LiPt2 (Fd-3m), r2SCAN structure by GGA-PBEsol → v_F (Fermi-surface average) 7.86 ×10⁵ m/s
LaCuAl3 (I4mm), r2SCAN structure by r2SCAN + spin-orbit coupling → v_F (Fermi-surface average) 7.75 ×10⁵ m/s